First-principles data

| Formula | System | Method | Remark | Vertical level above valence band of amorphous InGaZnO4 (charge +1 to 0) [eV] | Relaxation energy after the vertical transition (charge +1 to 0) [eV] | Mass-weighted displacement ΔQ between the charge states (+1/0) [amu^½ Å] |
|---|---|---|---|---|---|---|
| O interstitial near the amorphous SiO2/amorphous InGaZnO4 interface | 1.2 Å into the amorphous InGaZnO4 from interface 1, bonded to 1 In + 1 O at charge +2, bonded to 2 Ga + 1 In at charge -2 | HSE06 | one site in one model; the defect moves or rebonds away from this site; this method missed its lab check; includes rebonding | 3.19 | 1.92 | 21.0 |